crystal, symmetry, case, functional, volume [Å³ per atom]
calcium indium tin oxide CaIn2SnO6, #146, +1.5% biaxial strain in the (10-10) plane, DFT-PBEsol, 13.2